Computed values

Crystal & Space group & Method & WF [eV] \\
\hline
Mg5Sc (010) surface & No. 65 & r2SCAN & 3.5 \\